According to B3LYP-D4/C-PCM, the first transition state in the aqueous cleavage of the Si-Si bond of Si(OH)3-SiH2PH2 (a cluster model of phosphorus-doped silicon) by HF2⁻ (3 further explicit waters, etchant at 1 mol/L, associative path; at this point: Si-F forms and H transfer) has a Si–Si(leaving group) distance of 2.328 Å, an imag. freq. (abs. value) of 138 1/cm, a d(Si–F) of the forming bond of 2.271 Å and a bond angle between the attacking and departing groups of 75 deg.
At the r2SCAN on HSE06 geometries level, the Ca_Zr-V_O complex in monoclinic zirconium oxide (charge -1, spin 1/2, on the O site with 3 Zr at a mean 2.09 Å, about C1 symmetry, nucleus: Zr with 6 O at 2.04 to 2.26 Å, with the most spin) (remark: hardly checked against measurements for such a metal; the orbital term is left out, and may be large; the isotropic part lacks core polarization; in a test radical the isotropic part was over 25% off the all-electron value) shows an axial hyperfine parameter b of ⁹¹Zr (defined by A∥ = a + 2b) of -15.2 MHz.
At the HSE level, fluorine substituting for oxygen in amorphous indium gallium zinc oxide (In:Ga:Zn = 3:2:1) (at an O site originally bonded to Ga at 1.87 Å, Zn at 2.04 Å, Zn at 2.09 Å, In at 2.10 Å, Fermi level at the conduction band minimum, against ½F2 and ½O2) (remark: a learned potential made the glass; not checked against measurements; one site in one model; includes a lasting rearrangement of the glass) shows an energy of formation for charge state +1 of -0.81 eV.
At the r²SCAN level, Fe at the [1-10] Σ19 (116) symmetric tilt grain boundary in bcc Mo (most stable site, one solute atom per 0.61 nm²) shows a closest Fe-Mo separation at the solute atom of 2.47 Å, a Q_Bader(Fe solute) of -0.41 e, a local magnetic moment of the Fe solute from Hirshfeld analysis of 2.14 μB and a V_Vor(Fe solute) of 13.6 Å^3.
At the DD-r2SCAN level, the Te_As-V_As complex in zinc blende gallium monoarsenide (net spin 1 μB at charge +1 and 0 μB at charge 0) (remark: one charge is never the lowest (negative U); one vibration describes it poorly; such values missed their lab check) shows an energy of the effective phonon mode at charge +1, 1D configuration coordinate for the +1/0 transition of 9 meV, a Huang–Rhys factor for lattice relaxation after the charge-state change +1 → 0, evaluated in charge state 0 of 42, an energy of the effective phonon mode at charge 0, 1D configuration coordinate for the +1/0 transition of 12 meV and an emission bandwidth at 0 K for electron capture by a center of charge +1 of 0.08 eV.
According to r2SCAN on r2SCAN+rVV10 geometries, a t-HfO2 (112) slab in vacuum (P42/nmc, 10 cation layers) (indexed on a 3.6 × 3.6 × 5.2 Å cell, bare) (remark: not checked against measurements; it may have no barrier to the lower form; only metastable) has a surface formation energy (mean of both faces) of 1.71 J m-2 and a ΔE_tot w.r.t. the bulk P21/c phase of 536.4 meV per cation.
According to r2SCAN+rVV10//rev-vdW-DF2, CH3CH2I adsorbed on Rh(111) precovered with 1.3 hfac per nm² (1.57 nm² cell, hfac: hexafluoroacetylacetonate) (remark: the same calculation in rev-vdW-DF2 missed its lab check on clean surfaces; the slab's lower magnetic state isn't used; the clean surface's cell may differ in width) has a change in adsorption energy relative to the clean surface (positive = weaker binding) of -0.25 eV.
At the r²SCAN level, an O atom (bonded to 1 Ga and 3 Zn at 1.90 to 2.05 Å) in amorphous gallium zinc oxide with an atomic Ga:Zn ratio of 1:5 (defect-free, quenched sample 5) (remark: such values missed their lab check; a learned potential made the glass) shows a NQCC C_Q for ¹⁷O of -1.65 MHz and an asymmetry ηQ of the quadrupole coupling tensor of 0.41.
At the HSE06-D3(BJ) on r2SCAN+rVV10 geometries level, one H2 molecule on freestanding 1H-MoS2 monolayer with a Mo-centred vacancy complex that removes all six bonded S (at the transition state for passing through) (remark: the gas bonds to the opening on its way, and may stay there; the molecule splits and forms again on the way; the molecule can also react with the sheet) shows a M_tot (spin) of 6 μB and a calculated HOMO–LUMO gap at the Γ point in a periodic sheet of 74 atoms of 0.71 eV.
According to r2SCAN+rVV10, Co on Mg's site in MgZnSe2 (space group P-4m2) (an ordered alloy) has an unpaired electron count at charge +1 of 4, an unpaired electron count at charge 0 of 3, an unpaired electron count at charge -1 of 2, a μ_Co in the PAW sphere at defect charge state q = +1 of 2.62 μB, a μ_Co in the PAW sphere at defect charge state q = 0 of 2.45 μB and a μ_Co in the PAW sphere at defect charge state q = -1 of 1.86 μB.
At the transition-state theory with Eckart tunneling on PW6B95-D3(BJ)//ωB97X-D3(BJ) level, the gas-phase abstraction Al(CH3)3 + NH2 → Al(CH2)(CH3)2 + NH3 (remark: overstated, as the saddle lies below the reactants) shows a log₁₀ of the rate coefficient in cm³ molecule⁻¹ s⁻¹ at 100 °C in the high-pressure limit of -9.6, a log₁₀ of the rate coefficient in cm³ molecule⁻¹ s⁻¹ at 200 °C in the high-pressure limit of -10.1, a log₁₀ of the rate coefficient in cm³ molecule⁻¹ s⁻¹ at 300 °C in the high-pressure limit of -10.6 and a log₁₀ of the rate coefficient in cm³ molecule⁻¹ s⁻¹ at 400 °C in the high-pressure limit of -10.8.
At the rev-vdW-DF2 level, the loss of one H atom from adsorbed Hf(NH)Br3 to the Hf/N-terminated HfN(100) surface, leaving HfNBr3* and H* shows a N-H bond length in the transition state (breaking bond) of 1.55 Å, a ν‡ (magnitude of the imaginary frequency, fixed slab) of 1374 1/cm, a q_Bader(ads) at the TS of -1.48 e and a ZPE difference between transition state and initial state of -0.14 eV.
At the optB86b-vdW on r2SCAN geometries level, vacancy-mediated migration of silicon in Mo2C (molybdenum hemicarbide) (space group Pbcn) (on Mo's site, paired with a vacancy of Mo, axes a < c < b, rich limits set by the pure elements or spontaneous vacancies, ignoring other compounds) (remark: the same calculation in r2SCAN missed its lab check; diffusion in real samples may be far faster) shows a Q with thermal equilibrium vacancies (Mo-rich limit) of 5.01 eV and a Q with thermal equilibrium vacancies (C-rich limit) of 4.73 eV.
According to r2SCAN on HSE06 geometries, Al on Y's site next to a vacancy of O in cubic Y2O3 (space group Ia-3) (charge +1, spin 1/2, on the Y site with 6 O at a mean 2.28 Å, about C1 symmetry, nucleus: Y with 5 O at 2.20 to 2.34 Å, 4.1 Å from the atom with the most spin) has an integrated spin magnetization in the atom's Voronoi volume of 0.216 electrons.
At the PBEsol on rescaled r2SCAN geometries level, He_i in NbAl3 (niobium trialuminide) (space group I4/mmm) (most stable site, He next to 5 Al, He taken from He gas) (remark: not checked against measurements) shows a solution energy without ZPE correction of 3.60 eV and a heat of solution with the ZPE correction calculated in r2SCAN of 3.71 eV.
At the ωB97X-D3(BJ) level, an intermediate of the gas-phase ligand exchange Cu(P(CH3)3)Cp + Al(CH3)3 → Cu(P(CH3)3)(CH3) + Al(CH3)2Cp (singlet, with both the old and the new bonds) shows a ΔS with respect to the free reactants at 298 K and 1 bar of -192.3 J/(mol K) and a Hirshfeld partial charge summed over the first reactant's atoms of 0.31 e.
According to DD-r2SCAN, Au_Ge in rutile germanium oxide (space group P42/mnm) (in its lowest form at each charge) (remark: not checked against measurements) has a relaxation volume of the defect with charge +1, electron chemical potential at the VBM of 5.4 Å^3, a relaxation volume in charge state +1 with the Fermi level at the conduction band minimum of 13.8 Å^3, a change in formation energy per unit tensile biaxial strain in the (001) plane for charge state +1 with the Fermi level at the valence band maximum of -69 meV/% and a strain derivative of the defect formation energy under uniaxial tension along [100], charge state +1, Fermi level at the VBM of -18 meV/%.
According to rev-vdW-DF2, subsurface S_i at the N-terminated ε-TaN(10-11) surface (1.2 S atoms/nm², most stable site 2.15 to 4.3 Å deep) has a lowest of the three vibrational frequencies of S (host atoms fixed) of 526 1/cm, a ν_mid(S) (middle of 3 modes, fixed host) of 541 1/cm and a S vibrational frequency (highest of three modes, frozen lattice) of 572 1/cm.
At the PBEsol ΔSCF on r2SCAN+rVV10 geometries level, a surface O atom (bonded to H, and to Si of the adsorbate; 2.0 Å above the adsorbate-free surface's top heavy atom) beside reacted SiH2(NHtBu)2 (split into C8H21N2Si (on Cu and O) and OH (with O from the slab, with no bond to the surface)) on bare Cu2O (111) substrate (coverage 0.81 per nm²) (remark: its lab check passed, but had no case like this; another termination may be more stable; the surface is metastable, as it has a lower form; includes a rearrangement of the slab; other products may be lower) shows an EB(O 1s) (adsorbate-free surface E_vac = 0, calibrated to one experimental line) of 536.87 eV and a ΔEB(O 1s) relative to the substrate line of 0.87 eV.
According to rev-vdW-DF2, the band of the bend of GeH bonded to B, Ge and two Si (2 modes per cell) at the reacting site after the step BH3(g) → BH2* + H* (at the two atoms of one dimer (bare Ge and bare Ge)) on clean Si(001)-2×1 (2.4 nm² cell) (remark: not checked against measurements; the product may have lower forms) has an integrated IR absorption intensity per cell, polarised along the surface normal of 0.3 km/mol.
At the HSE level, interstitial H in the near-interface region of the HfO2/GaN(0001) system (1.3 Å into the amorphous HfO2 from interface 1, the Ga face, (0001), of GaN against HfO2, bonded to 1 O at charge +1, bonded to 2 Hf at charge -1) (remark: one site in one model; a metastable level; includes a wider rearrangement of the stack; the H stays a proton, with its electrons on the stack's own atoms; not converged with the cell's size; this method missed its lab check) shows a (0/-1) charge transition level above the VBM of GaN of 1.94 eV, an Ec − E(0/-1), GaN of 1.27 eV, a (0/-1) charge transition level above the a-HfO2 VBM of 2.92 eV and a (0/-1) charge transition level below the CBM of amorphous HfO2 of 2.63 eV.
According to r2SCAN+rVV10, a shorted metal-ferroelectric-metal structure of Pca2_1 Hf0.5Zr0.5O2(001) with O-terminated RuO2(100) as top and bottom electrodes (8 cation planes thick, ordered alloy, rutile RuO2 strained to fit the film, abrupt single-domain model, polarization counted from cubic fluorite, with 1/2 H added for each outermost cation at its top interface) (remark: not checked against measurements; an electrode reconstructed) has a top-contact voltage for zero energy difference between opposite polarizations, to linear order of -0.47 V.
At the PBEsol ΔSCF on r2SCAN+rVV10 geometries level, a C atom (bonded to 2 H and 2 C) of intact adsorbed EtCOOH on clean anatase TiO2(101) (coverage 0.86 per nm²) (remark: not checked against measurements) shows a core-level C 1s binding-energy shift (relative to C bonded to 2 H and 2 C in gaseous EtCOOH) of -0.39 eV.
At the r2SCAN ΔSCF on r2SCAN+rVV10 geometries level, an N atom (in a molecule with no bond to the surface; bonded to 2 H and C; accepting an H bond from N, donating 2 H bonds to N) of intact adsorbed (3-aminopropyl)triethoxysilane on (0001)-oriented β-Si3N4 with surface concentrations of 6.0 × 10¹⁴ NH2/cm² and 6.0 × 10¹⁴ NH/cm² (coverage 0.67 per nm²) (remark: not checked against measurements) shows a core-level N 1s binding-energy shift (relative to N bonded to 2 H and C in gaseous APTES) of -2.03 eV, an initial-state part of the N 1s shift (relative to N bonded to 2 H and C in gaseous APTES) of -0.56 eV and a final-state (screening) part of the N 1s shift (relative to N bonded to 2 H and C in gaseous APTES) of -1.47 eV.